[GGA-PBE] Al₂B₂N₃P (P3m1, #156): formation energy = -0.8 eV per atom
[GGA-PBE] δ-WN (P-6m2): formation energy = -0.1 eV per atom; vs experiment: formation enthalpy -24.5 kJ/mol (δ, WC-type, 298 K)